r²SCAN run on IrZn₂K₃O₆ (C2/m) finished: atomic volume = 13 Å3/atom
r2SCAN+U run on Li2CoSn3O8 (R-3m) finished: atomic volume = 12 Å3/atom
r²SCAN run on AlVTa (Amm2) finished: atomic volume = 15 Å3/atom
r2SCAN+rVV10 run on Sr2CaBi2Cu2O8 (Ccc2) finished: atomic volume = 15 Å3/atom
r2SCAN+rVV10 run on C₁₂H₂₀O₂ (P2₁) finished: atomic volume = 8 Å3/atom
r²SCAN run on Pd₄Y₃Ge₆ (P2₁/m) finished: atomic volume = 19 Å3/atom
r²SCAN run on CaAg8Ga4 (I4/mmm) finished: atomic volume = 18 Å3/atom
r²SCAN run on Zn₂Ni₁₅Y₂ (R3̄m) finished: atomic volume = 12 Å3/atom
r2SCAN+rVV10 run on C₈H₁₄INO₂Si (P2₁) finished: atomic volume = 10 Å3/atom
r²SCAN run on PdRh₄Sr₂Sb₃ (P4̄m2) finished: atomic volume = 21 Å3/atom
r2SCAN+rVV10 run on AgCs₂At₅ (Fmmm) finished: atomic volume = 49 Å3/atom
r²SCAN run on CrAsTe (P213) finished: atomic volume = 22 Å3/atom
r2SCAN+U run on PuMnRbO₆ (P312) finished: atomic volume = 17 Å3/atom
r²SCAN run on Co₃Ce₂Si₅ (Ibam) finished: atomic volume = 15 Å3/atom
r2SCAN+rVV10 run on Pb₇SeBr₁₂ (R3̄) finished: atomic volume = 37 Å3/atom
r2SCAN+U run on MoVSrO₆ (P1) finished: atomic volume = 14 Å3/atom